Crystal; Symmetry; Method; DOS near EF (about ±0.2 eV) [states/eV per atom]; Fermi velocity averaged over the Fermi surface [10⁵ m/s]
Cu2STe; P4mm; r2SCAN; 0.577; 4.620